First-principles data

Crystal & Symmetry & Case & Method & Result \\
\hline
hexagonal Mn$_{6}$Ge$_{2}$P & P$\bar{6}$2m & - & r2SCAN & average DOS within approximately ±0.2 eV of the Fermi level 0.269 states/eV per atom; spin polarization near E$_{F}$ -31.34 %; maximum site-projected spin moment 3.379 Bohr magnetons \\
monoclinic ordered Ba$_{0.75}$Sr$_{0.25}$(100) surface & C2/m & 15.3 Å thick film & HSE06 & average DOS within approximately ±0.2 eV of the Fermi level 1.042 states/eV per atom \\
orthorhombic La$_{5}$NiTe$_{2}$(010) surface & Pbam & 18.8 Å thick film & HSE06 & average DOS within approximately ±0.2 eV of the Fermi level 0.838 states/eV per atom \\
monoclinic NbW$_{4}$Mo(100) surface & C2/m & 15.5 Å thick film & r2SCAN & average DOS within approximately ±0.2 eV of the Fermi level 0.539 states/eV per atom \\